Computed values

BiTiNbO6 (No. 1) by r2SCAN -> highest longitudinal-optic (LO) polar mode frequency 855 cm-1